LDA on r2SCAN+rVV10 geometries predicts that a shorted metal-ferroelectric-metal structure of Pca2_1 Hf₀.₅Zr₀.₅O₂(111) with Ru(0001) as top and bottom electrodes (6 cation planes thick, ordered alloy, hcp Ru strained to fit the film, abrupt single-domain model, polarization counted from cubic fluorite, with Zn in place of all the outermost cations and 1 O removed for each outermost cation at its top interface, polarized toward the top interface) (remark: not checked against measurements) has a change in electron barrier height at the top interface relative to the stoichiometric interface of 0.56 eV.